Calculated properties

When anatase-phase TiO2 with 1 In substituted for Ti and 1 H inserted interstitially in a cell of 16 formula units (stress-free Pm cell, most stable ordering found, in the frame of the ideal anatase cell with a ≤ b) is calculated with PBEsol on r²SCAN+rVV10 geometries (remark: not checked against measurements), the average BEC of Ti along a is 6.50 e, the avg. Ti Born effective charge (BEC, bb component) is 6.16 e, the mean Z*cc(Ti) is 5.61 e, the average BEC of In along a is 3.93 e, the avg. In Born effective charge (BEC, bb component) is 4.01 e and the mean Z*cc(In) is 3.69 e.